Simulation summary

Zn3BeSe4 (P-43m, no. 215) by DFT-HSE06 => computed smallest direct band-gap energy Eg,dir 2.99 eV
IrS2 (Pnma, no. 62) by DFT-HSE06 => computed smallest direct band-gap energy Eg,dir 1.18 eV; vs experimental value: optical gap 0.9 eV (orthorhombic, polycrystal, p-type)
Tl2Pt5S6 (P21/c, no. 14) by DFT-HSE06 => computed smallest direct band-gap energy Eg,dir 1.91 eV, computed band gap including spin-orbit coupling 1.50 eV
Li2MgSnS4 (Pmn21) by DFT-HSE06 => computed smallest direct band-gap energy Eg,dir 3.46 eV, computed band gap including spin-orbit coupling 3.44 eV
Cd2TeSe (I-42d) by DFT-HSE06 => computed smallest direct band-gap energy Eg,dir 1.46 eV
AgHg2GaSe4 (I-42m) by DFT-HSE06 => computed smallest direct band-gap energy Eg,dir 0.60 eV, computed band gap including spin-orbit coupling 0.51 eV
Mg2In2Te5 (C2) by DFT-HSE06 => computed smallest direct band-gap energy Eg,dir 2.02 eV, computed band gap including spin-orbit coupling 1.76 eV
CaCd2Se2S (Cmc21, no. 36) by DFT-HSE06 => computed smallest direct band-gap energy Eg,dir 2.64 eV, computed band gap including spin-orbit coupling 2.56 eV